Computed values

solid Zn2(C10H12NO)2(Et)2 (C10H12NO has SMILES CC(C)N=c1cccccc1[O-]), molecular crystal, sp. gr. P-1, Z(primitive) = 1 by rev-vdW-DF2 → closest intermolecular Zn···C contact 3.76 Å